{"compound": "GaAs(110) surface carrying 17.7 adsorbed hydrogen atoms per nm², with no adsorbates beforehand", "system": "periodic surface cell, 1.35 nm² in area", "method": "r2SCAN+rVV10", "remark": "a rebuilt layer, which a real surface needn't reach; from a provisional projection", "mean ICOHP of the intact back bonds to As before the modification (surface Ga bonded to 1 H of the added atoms) [eV]": -5.17, "mean ICOHP of the intact back bonds to As after the modification (surface Ga bonded to 1 H of the added atoms) [eV]": -4.87}